r2SCAN gives a Si dangling bond (backed by three Si, a model of the Pb1 centre) near the interface of interface between Si4O5N2 and Si(001) (1.0 Å into the Si from interface 2, total charge 0, reaction: Si• + H2O → Si-OH + H) (remark: one path at one site in one model; the bonds that change differ from those named; the released atom ends up bonded, not free; only H's modes are counted; not checked against measurements) a zero-point energy correction to the forward activation energy, with hydrogen of -0.210 eV, a zero-point vibrational energy (ZPVE) correction to the forward barrier height, deuterium case of -0.149 eV, a ΔZPE of the reverse barrier with hydrogen of -0.090 eV, a zero-point shift of the backward barrier, ²H of -0.064 eV, a zero-point vibrational energy (ZPVE) correction to the energy of reaction, with H of -0.120 eV and a reaction-energy shift from zero-point motion for ²H of -0.085 eV.

r2SCAN predicts that a C dangling bond back-bonded to three Si atoms near the interface of SiO2 on the polar faces of 4H-SiC (model 2) (0.8 Å into the 4H-SiC from interface 2, the C face, (000-1), of 4H-SiC against SiO2, total charge 0, reaction: C• + H2 → C-H + H) (remark: one path at one site in one model; only H's modes are counted; the same calculation in HSE06 missed its lab check) has a zero-point energy correction to the forward activation energy, with hydrogen of -0.027 eV, a zero-point vibrational energy (ZPVE) correction to the forward barrier height, deuterium case of -0.019 eV, a ΔZPE of the reverse barrier with hydrogen of -0.008 eV, a zero-point shift of the backward barrier, ²H of -0.006 eV, a zero-point vibrational energy (ZPVE) correction to the energy of reaction, with H of -0.019 eV and a reaction-energy shift from zero-point motion for ²H of -0.013 eV.

r2SCAN gives a near-interface N dangling bond back-bonded to three Ga atoms in Al2O3/GaN(0001) (1.0 Å into the GaN from interface 2, the N face, (000-1), of GaN against Al2O3, total charge 0, reaction: N• + H2 → N-H + H) (remark: one path at one site in one model; the start is hardly a minimum; only H's modes are counted; not checked against measurements) a zero-point energy correction to the forward activation energy, with hydrogen of -0.023 eV, a zero-point vibrational energy (ZPVE) correction to the forward barrier height, deuterium case of -0.016 eV, a ΔZPE of the reverse barrier with hydrogen of -0.010 eV, a zero-point shift of the backward barrier, ²H of -0.007 eV, a zero-point vibrational energy (ZPVE) correction to the energy of reaction, with H of -0.013 eV and a reaction-energy shift from zero-point motion for ²H of -0.009 eV.

r2SCAN gives an N dangling bond (backed by two Si) near the interface of Si2N2O on Si(001) (4.7 Å into the amorphous Si2N2O from interface 2, total charge +1, reaction: N-H + H on an anion → bare N + H2) (remark: one path at one site in one model; more than one step, with one saddle converged; only H's modes are counted; not checked against measurements) a zero-point energy correction to the forward activation energy, with hydrogen of -0.343 eV, a zero-point vibrational energy (ZPVE) correction to the forward barrier height, deuterium case of -0.242 eV, a ΔZPE of the reverse barrier with hydrogen of -0.155 eV, a zero-point shift of the backward barrier, ²H of -0.110 eV, a zero-point vibrational energy (ZPVE) correction to the energy of reaction, with H of -0.188 eV and a reaction-energy shift from zero-point motion for ²H of -0.133 eV.

r2SCAN predicts that regular O atom near the a-HfO2/a-In3GaZn2O8 interface (1.2 Å into the amorphous HfO2 from interface 2, total charge +1, reaction: O-H → H on another O, sought towards the channel's middle) (remark: one path at one site in one model; only H's modes are counted; not checked against measurements) has a zero-point energy correction to the forward activation energy, with hydrogen of -0.144 eV, a zero-point vibrational energy (ZPVE) correction to the forward barrier height, deuterium case of -0.102 eV, a ΔZPE of the reverse barrier with hydrogen of -0.134 eV, a zero-point shift of the backward barrier, ²H of -0.095 eV, a zero-point vibrational energy (ZPVE) correction to the energy of reaction, with H of -0.010 eV and a reaction-energy shift from zero-point motion for ²H of -0.007 eV.

r2SCAN gives V_O near the a-HfO2/a-In2O3 interface (2.0 Å into the amorphous HfO2 from interface 1, total charge +1, reaction: H in the O vacancy → the vacancy + H on a nearby anion) (remark: one path at one site in one model; the products have a lower arrangement; only H's modes are counted; not checked against measurements) a zero-point energy correction to the forward activation energy, with hydrogen of -0.068 eV, a zero-point vibrational energy (ZPVE) correction to the forward barrier height, deuterium case of -0.048 eV, a ΔZPE of the reverse barrier with hydrogen of -0.186 eV, a zero-point shift of the backward barrier, ²H of -0.131 eV, a zero-point vibrational energy (ZPVE) correction to the energy of reaction, with H of 0.118 eV and a reaction-energy shift from zero-point motion for ²H of 0.084 eV.

r2SCAN predicts that a threefold-coordinated Si atom bonded to two O and one Si near the interface of SiO2 on Si0.75Ge0.25(110) strained to the in-plane lattice constant of Si (1.4 Å into the amorphous SiO2 from interface 1, total charge 0, reaction: Si• + HCl → Si-Cl + H) (remark: one path at one site in one model; only H's modes are counted, with one too many at the saddle; not checked against measurements) has a zero-point energy correction to the forward activation energy, with hydrogen of -0.134 eV, a zero-point vibrational energy (ZPVE) correction to the forward barrier height, deuterium case of -0.095 eV, a ΔZPE of the reverse barrier with hydrogen of 0.034 eV, a zero-point shift of the backward barrier, ²H of 0.024 eV, a zero-point vibrational energy (ZPVE) correction to the energy of reaction, with H of -0.168 eV and a reaction-energy shift from zero-point motion for ²H of -0.119 eV.

r2SCAN gives nitrogen vacancy near the Al2SiO5/GaN(0001) interface (1.5 Å into the GaN from interface 1, the Ga face, (0001), of GaN against Al2SiO5, total charge +1, reaction: the N vacancy + H2 → 2 H on its cations) (remark: one path at one site in one model; only H's modes are counted; not checked against measurements) a zero-point energy correction to the forward activation energy, with hydrogen of -0.092 eV, a zero-point vibrational energy (ZPVE) correction to the forward barrier height, deuterium case of -0.065 eV, a ΔZPE of the reverse barrier with hydrogen of -0.042 eV, a zero-point shift of the backward barrier, ²H of -0.030 eV, a zero-point vibrational energy (ZPVE) correction to the energy of reaction, with H of -0.050 eV and a reaction-energy shift from zero-point motion for ²H of -0.035 eV.

r2SCAN gives a Si dangling bond with mixed back-bonding (two O, one Si) near SiO2-covered Si(001), model 2 (0.9 Å into the amorphous SiO2 from interface 1, total charge 0, reaction: Si-H + HCl → Si-Cl + H2) (remark: one path at one site in one model; only H's modes are counted; not checked against measurements) a zero-point energy correction to the forward activation energy, with hydrogen of -0.074 eV, a zero-point vibrational energy (ZPVE) correction to the forward barrier height, deuterium case of -0.052 eV, a ΔZPE of the reverse barrier with hydrogen of -0.061 eV, a zero-point shift of the backward barrier, ²H of -0.043 eV, a zero-point vibrational energy (ZPVE) correction to the energy of reaction, with H of -0.013 eV and a reaction-energy shift from zero-point motion for ²H of -0.009 eV.

r2SCAN gives a regular In-O bond near the interface of amorphous Al2O3 on amorphous InGaZnO4 (3.3 Å into the amorphous InGaZnO4 from interface 2, total charge 0, reaction: In-O + H2O → In-OH + H-O) (remark: one path at one site in one model; may include a change elsewhere in the stack; the products have a lower arrangement; only H's modes are counted, with one too many at the saddle; not checked against measurements) a zero-point energy correction to the forward activation energy, with hydrogen of -0.112 eV, a zero-point vibrational energy (ZPVE) correction to the forward barrier height, deuterium case of -0.080 eV, a ΔZPE of the reverse barrier with hydrogen of -0.086 eV, a zero-point shift of the backward barrier, ²H of -0.061 eV, a zero-point vibrational energy (ZPVE) correction to the energy of reaction, with H of -0.027 eV and a reaction-energy shift from zero-point motion for ²H of -0.019 eV.

r2SCAN predicts that V_O near the a-SiO2/a-InGaZnO4 interface (5.5 Å into the amorphous SiO2 from interface 1, total charge +1, reaction: among the atoms of Si-H-Si, a step that breaks O-Si and Si-H and forms In-O, O-H and Si-Si) (remark: one path at one site in one model; a more direct path may be much lower; only H's modes are counted; not checked against measurements) has a zero-point energy correction to the forward activation energy, with hydrogen of -0.081 eV, a zero-point vibrational energy (ZPVE) correction to the forward barrier height, deuterium case of -0.057 eV, a ΔZPE of the reverse barrier with hydrogen of -0.142 eV, a zero-point shift of the backward barrier, ²H of -0.101 eV, a zero-point vibrational energy (ZPVE) correction to the energy of reaction, with H of 0.062 eV and a reaction-energy shift from zero-point motion for ²H of 0.044 eV.

r2SCAN predicts that near-interface V_O, a-Al2O3 on bixbyite In2O3(001) (4.8 Å into the bixbyite In2O3 from interface 2, total charge 0, reaction: the O vacancy + H2 → 2 H on its cations) (remark: one path at one site in one model; only H's modes are counted; not checked against measurements) has a zero-point energy correction to the forward activation energy, with hydrogen of -0.146 eV, a zero-point vibrational energy (ZPVE) correction to the forward barrier height, deuterium case of -0.103 eV, a ΔZPE of the reverse barrier with hydrogen of -0.058 eV, a zero-point shift of the backward barrier, ²H of -0.041 eV, a zero-point vibrational energy (ZPVE) correction to the energy of reaction, with H of -0.089 eV and a reaction-energy shift from zero-point motion for ²H of -0.063 eV.

r2SCAN gives an undercoordinated In with one dangling bond, two bonds to P and one to O near the interface of Al2O3-capped, In-terminated InP(001) (0.5 Å into the InP from interface 1, the upper cation-terminated (001) face of InP against Al2O3, total charge +1, reaction: In-H + H in a bond of the channel → bare In + H2) (remark: one path at one site in one model; the bonds that change differ from those named; an end point may not be fully relaxed; the path dips below its start; only H's modes are counted; not checked against measurements) a zero-point energy correction to the forward activation energy, with hydrogen of -0.115 eV, a zero-point vibrational energy (ZPVE) correction to the forward barrier height, deuterium case of -0.081 eV, a ΔZPE of the reverse barrier with hydrogen of -0.069 eV, a zero-point shift of the backward barrier, ²H of -0.048 eV, a zero-point vibrational energy (ZPVE) correction to the energy of reaction, with H of -0.046 eV and a reaction-energy shift from zero-point motion for ²H of -0.033 eV.

r2SCAN predicts that regular O atom near the a-Al2O3/a-InGa3Zn2O8 interface (3.0 Å into the amorphous Al2O3 from interface 1, total charge +1, reaction: O-H → H on another O, sought towards the channel's middle) (remark: one path at one site in one model; only H's modes are counted; not checked against measurements) has a zero-point energy correction to the forward activation energy, with hydrogen of -0.148 eV, a zero-point vibrational energy (ZPVE) correction to the forward barrier height, deuterium case of -0.105 eV, a ΔZPE of the reverse barrier with hydrogen of -0.142 eV, a zero-point shift of the backward barrier, ²H of -0.101 eV, a zero-point vibrational energy (ZPVE) correction to the energy of reaction, with H of -0.005 eV and a reaction-energy shift from zero-point motion for ²H of -0.004 eV.

r2SCAN gives a regular Hf-O bond near the interface of amorphous HfO2 on amorphous InGa3Zn2O8 (1.6 Å into the amorphous HfO2 from interface 2, total charge 0, reaction: Hf-O + HF → Hf-F + H-O) (remark: one path at one site in one model; the start was held apart, and is no minimum; a doubtful saddle; no saddle lies above both ends; more than one step, with one saddle converged; only H's modes are counted; not checked against measurements) a zero-point energy correction to the forward activation energy, with hydrogen of 0.000 eV, a zero-point vibrational energy (ZPVE) correction to the forward barrier height, deuterium case of 0.000 eV, a ΔZPE of the reverse barrier with hydrogen of -0.041 eV, a zero-point shift of the backward barrier, ²H of -0.029 eV, a zero-point vibrational energy (ZPVE) correction to the energy of reaction, with H of 0.041 eV and a reaction-energy shift from zero-point motion for ²H of 0.029 eV.

r2SCAN+rVV10 predicts that an O vacancy near the interface of amorphous HfO2 on monolayer WS2 (1.1 Å into the amorphous HfO2 from interface 1, total charge 0, reaction: the O vacancy + H2 → 2 H on its cations) (remark: one path at one site in one model; only H's modes are counted, with one too many at the saddle; not checked against measurements) has a zero-point energy correction to the forward activation energy, with hydrogen of -0.065 eV, a zero-point vibrational energy (ZPVE) correction to the forward barrier height, deuterium case of -0.046 eV, a ΔZPE of the reverse barrier with hydrogen of -0.019 eV, a zero-point shift of the backward barrier, ²H of -0.013 eV, a zero-point vibrational energy (ZPVE) correction to the energy of reaction, with H of -0.046 eV and a reaction-energy shift from zero-point motion for ²H of -0.032 eV.